DFT results

Calculations on Ti3InN in Cmmm with r2SCAN yield a heat of formation of -0.98 eV/atom.

Calculations on TiO2 in Pna21 with HISS yield a theoretical minimum direct band gap of 5.769 eV. In experiments on TiO2 (anatase, I41/amd), the smallest direct gap is 3.5 eV.